First-principles data

Q: What does HSE give for Ag₃Te₂S (space group No. 63)?
A: The calculated band gap with SOC is 0.00 eV.